Simulation summary

IMgSbSe2 (C2/m)
functional: DFT (PBEsol)
lowest Γ-point phonon frequency excluding acoustic modes (imaginary reported as negative): 40.32 cm⁻¹

Cr4GeSe8 (F-43m), neutral germanium on the selenium site (GeSe) (3-fold site), 26-atom cell, from the pure elements
functional: DFT (PBEsol)
energy of formation: 2.17 eV

Sc-Pd compound Sc3Pd2 (P4/mmm)
functional: hybrid DFT (HSE06)
calculated bandgap energy: 0.00 eV

famatinite Cu3SbS4 (I-42m)
functional: GAM
electronic DOS in a window of about ±0.4 eV centered on the Fermi energy: 0.262 states/eV per atom

Ti2MoAl3 (Cmmm), (100) surface, 8.1 Å film
functional: hybrid DFT (HSE06)
electronic DOS in a window of about ±0.2 eV centered on the Fermi energy: 0.353 states/eV per atom

SrCa7 (Fm-3m), Y substituting for Sr, 1 in 4
functional: DFT (PBEsol)
substitution energy: 0.39 eV

V2Ir3Zn (P4/mmm), neutral V vacancy, 24-atom cell, from the pure elements
functional: hybrid DFT (HSE06)
remark: doubtful: it includes the strain energy of another functional's geometry
energy of formation: 2.34 eV

Cr-Au-Ag compound CrAu8Ag2 (P-1), (001) slab, 7.6 Å film
functional: HISS
remark: not the ground state
vacuum work function: 4.67 eV

niobium vanadium phosphide NbVP8 (C2)
functional: DFT (r2SCAN)
cell volume per atom: 16.6 Å^3/atom

zirconium titanium chromium carbide ZrTi3CrC5 (R3m), neutral missing zirconium atom (VZr), 40-atom cell, from the pure elements
functional: SevenNet-l3i5 (machine-learned potential)
energy of formation: 6.08 eV

barium strontium gold oxide Ba2Sr3Au2O8 (Fmm2)
functional: DFT (r2SCAN)
enthalpy of formation: -2.21 eV/atom

ordered BiSbSe1.5Te1.5 (P2/m)
functional: DFT (r2SCAN)
remark: doubtful: it includes the strain energy of another functional's geometry
enthalpy of formation: -0.24 eV/atom

AsBiS3 (Pnma)
functional: hybrid DFT (HSE06)
calculated bandgap energy: 1.59 eV

gamma′-AlCu3
functional: DFT (PBEsol)
electronic DOS in a window of about ±0.4 eV centered on the Fermi energy: 0.290 states/eV per atom

KLaS2 (R-3m), (11-20) surface, 10.6 Å film
functional: PET-MAD-S 1.6 (machine-learned potential)
surface formation energy: 0.77 J m⁻²

hafnium cobalt germanide Hf3CoGe2 (Pnma), (100) slab, 15.8 Å film
functional: DFT-LDA
electronic DOS in a window of about ±0.2 eV centered on the Fermi energy: 0.729 states/eV per atom

Ba-Sr-Pd-Sn compound Ba2SrPd4Sn3 (P-4m2), neutral missing tin atom (VSn) (5-fold site), 30-atom cell, from the pure elements
functional: r2SCAN+D3(BJ)-ATM
remark: doubtful: it includes the strain energy of another functional's geometry
energy of formation: 2.58 eV

zirconium indium telluride Zr4InTe8 (R-3m), neutral tellurium self-interstitial (Te_i), 26-atom cell
functional: DFT (r2SCAN)
electronic DOS in a window of about ±0.4 eV centered on the Fermi energy: 0.388 states/eV per atom

Ti-V-Pd compound Ti2VPd9 (P4/mmm), neutral missing palladium atom (Va_Pd) (site 4 of 4), 48-atom cell
functional: DFT (r2SCAN)
electronic DOS in a window of about ±0.4 eV centered on the Fermi energy: 0.437 states/eV per atom
spin polarization P close to the Fermi level: 42.02 %

barium hafnium oxide BaHf2O5 (C2/m), barium-site calcium (CaBa) (12-fold site), 1 in 6
functional: MS1
remark: doubtful: it includes the strain energy of another functional's geometry
substitution energy: 0.52 eV

pyrochlore-type O7Sc2Si2, scandium-site cadmium (CdSc), 1 in 8
functional: DFT (PBEsol)
calculated largest eigenvalue gap in the neighborhood of the Fermi level: 3.709 eV
calculated E_LUMO − E_HOMO: 0.000 eV

Li-Mo-Os-Al compound LiMoOsAl (F-43m), neutral molybdenum on the osmium site (MoOs), 32-atom cell
functional: hybrid DFT (HSE06)
electronic DOS in a window of about ±0.4 eV centered on the Fermi energy: 0.300 states/eV per atom

Pb3Se3SnTe (Amm2), neutral missing lead atom (VPb) (next to 5 Se and 1 Te), 32-atom cell, from the pure elements
functional: PET-MAD-S 1.6 (machine-learned potential)
energy of formation: 1.07 eV

VOF (Pnma), (100) surface, 10.5 Å film
functional: DFT (r2SCAN)
largest on-site spin moment: 1.721 μ_B